Computed values

According to r²SCAN on r²SCAN+rVV10 geometries, a C atom (in C2H3O; bonded to 3 H and C) of reacted acetic acid (split into C2H3O (on Ir and O) and OH (on Ir)) on Ir(111), with a quarter layer of O in fcc hollows (2×2) (coverage 0.98 per nm²) (remark: other products may be lower) has an initial-state Bader charge of C (no core hole) of -0.06 e, a final-state partial charge on C from Bader analysis, including the charge of the core hole of -1.11 e and an adsorbate's uptake of Bader electrons in response to core ionisation (overstates the charge transfer) of 0.50.

According to rev-vdW-DF2, the reaction Si2* → 2 Si* on Si-terminated NbSi2(10-12) (remark: the saddle has no imaginary mode on a rigid slab) has a d(Si–Si) at the saddle point for the bond being cleaved of 3.53 Å, a net adsorbate charge at the transition state from Bader analysis of -0.33 e and a ZPE correction to E_a,fwd of -0.02 eV.

At the RPBE//rev-vdW-DF2 level, CH3NH2(ads) → CH3NH(ads) + H(ads) on CoAl(110) with mixed Al/Co termination (remark: not checked against measurements) shows a reaction energy at infinite separation of the adsorbed species of -0.12 eV.

At the ωB97X-D3(BJ) level, gaseous Co(O)H2⁻ (triplet, anion of: dihydridooxocobalt) (remark: a ground state's spin is unsure) shows a zero-point energy of 0.346 eV.